Simulation summary

When β-carborundum is calculated with r2SCAN meta-GGA, the a-axis length is 4.356 Å. Experimentally, it has a = 4.36 Å (3C, 298 K).
We ran HSE06 hybrid DFT on Pb substituting for Al in Ca3Al3Si2NbO14 (P321) (1 in 6) and found that its a-axis length is 8.172 Å, its c lattice constant is 4.997 Å, its average of the 4 shortest interatomic distances from the doping site is 2.177 Å and its atomic volume change ΔΩ/Ω0 is 5.419 %.